DFT results

[r2SCAN ΔSCF on r2SCAN+rVV10 geometries] dried a-SiO2 with strained, exposed Si atoms and 1.4 free OH groups per nm², C atom (bonded to 3 H and C; 3.6 Å above the adsorbate-free surface's top heavy atom) of intact adsorbed AlEt3, 0.69 nm⁻² coverage (remark: not checked against measurements; one small patch, and a learned potential made the glass; the surface is metastable, as it has a lower form; at best metastable, as a reacted form is lower): core-level C 1s binding-energy shift (relative to C bonded to 3 H and C in gaseous AlEt3) = -0.82 eV, initial-state part of the C 1s shift (relative to C bonded to 3 H and C in gaseous AlEt3) = -0.33 eV, final-state (screening) part of the C 1s shift (relative to C bonded to 3 H and C in gaseous AlEt3) = -0.49 eV
[PBEsol ΔSCF on r2SCAN+rVV10 geometries] clean (-111) face of HfO2 in the monoclinic phase, C atom (bonded to 3 H and N; C-N 1.44 Å; one of 7 alike) of intact adsorbed Sn(NMe2)4, 0.76 nm⁻² coverage (remark: not checked against measurements): core-level C 1s binding-energy shift (relative to C bonded to 3 H and N in gaseous Sn(NMe2)4) = -0.80 eV